Simulation summary

With PBEsol, we obtain for the (001) face of palladium (#227) (8.4 Å thick) (remark: doubtful) a density of states within about 0.2 eV of the Fermi level of 1.962 states/eV per atom.
Calculations on cobalt monoboride (#62) with LDA (remark: doubtful) yield a density of states within about 0.2 eV of the Fermi level of 0.171 states/eV per atom.
With r2SCAN, we obtain for the (101) surface of BaRu2P2 (I4/mmm) (11.4 Å film) a density of states within about 0.2 eV of the Fermi level of 0.491 states/eV per atom.
Calculations on the (010) face of HgPd2Pt (#12) (7.3 Å thick) with PBE yield a density of states within about 0.2 eV of the Fermi level of 1.112 states/eV per atom.
Calculations on the (010) surface of HfPtSi2 (Pmc21) (20.4 Å film) with PBE yield a density of states within about 0.2 eV of the Fermi level of 0.536 states/eV per atom.
With LDA, we obtain for the (001) surface of rock-salt NbC (Fm-3m) (17.7 Å film) a density of states within about 0.2 eV of the Fermi level of 0.378 states/eV per atom.
With PBEsol, we obtain for the (11-20) face of ScY (#187) (13.8 Å thick) a density of states within about 0.2 eV of the Fermi level of 1.952 states/eV per atom.
Calculations on Nb3Zr (#65) with rev-vdW-DF2 yield a density of states within about 0.2 eV of the Fermi level of 1.601 states/eV per atom and a mean Fermi velocity of 3.573 10⁵ m/s.
Calculations on a slab model of the (100) surface of Al4PtZn (thickness ≈ 9 Å, Tl substituted for the outermost Al) with LDA yield a density of states within about 0.2 eV of the Fermi level of 0.458 states/eV per atom.
With LDA, we obtain for MoTi (#65) a density of states within about 0.2 eV of the Fermi level of 1.060 states/eV per atom and a mean Fermi velocity of 4.970 10⁵ m/s.
Calculations on the (010) face of BCCuRu (#38) (5.3 Å thick) with PBEsol yield a density of states within about 0.2 eV of the Fermi level of 0.764 states/eV per atom.
With PBEsol, we obtain for the (100) surface of Ti5C2N3 (C2/m) (8.7 Å film) a density of states within about 0.2 eV of the Fermi level of 0.493 states/eV per atom.